First-principles data

We ran HSE06 on vanadium (V, which isn't a vacancy) on Zr's site in monoclinic ZrO2 [P21/c] (charge -1, spin 1, about C1 symmetry, nucleus: V with 7 O at 2.02 to 2.33 Å, part of the defect and with the most spin) (remark: not checked against measurements) and found that its eQV_zz/h (⁵¹V) is -5.00 MHz and its asymmetry parameter of the electric-field-gradient (EFG) tensor is 0.75.
We ran PBEsol on HSE06 geometries on vanadium (V, which isn't a vacancy) on Si's site next to interstitial F in 4H-SiC [P63mc] (4H polytype, charge -2, spin 1, on the hexagonal site of Si, about Cs symmetry, nucleus: V with 1 F at 1.92 Å and 4 C at 2.03 to 2.09 Å, part of the defect and with the most spin) (remark: not checked against measurements) and found that its eQV_zz/h (⁵¹V) is 9.45 MHz.
We ran HSE06 on vanadium at the silicon position in beta-Si₃N₄ (charge -1, spin 1, about Cs symmetry, nucleus: V with 4 N at 1.88 to 1.94 Å, part of the defect and with the most spin) (remark: not checked against measurements) and found that its eQV_zz/h (⁵¹V) is 1.93 MHz and its asymmetry parameter of the electric-field-gradient (EFG) tensor is 0.12.